DFT results

rev-vdW-DF2 predicts that CH₃CH₂C(O)CCHCHC adsorbed on the Co (0001) facet has a shortest interfacial C–Co bond, adsorbate C to surface Co of 1.83 angstrom, a shortest interfacial O–Co bond, adsorbate O to surface Co of 2.01 angstrom, a longest C–C bond in the adsorbed species of 1.52 angstrom and a C–O bond distance in the adsorbate of 1.36 angstrom.